Task: estimate the SevenNet-0+D3(BJ) (machine-learned potential) result for monoclinic ordered SrCaCdAsSb0.5P0.5 (Cm).
Answer: bulk modulus 46 GPa

Q: What does DFT (PBEsol) give for tetragonal NiPtAgW (I-4m2)?
A: The bulk modulus is 251 GPa.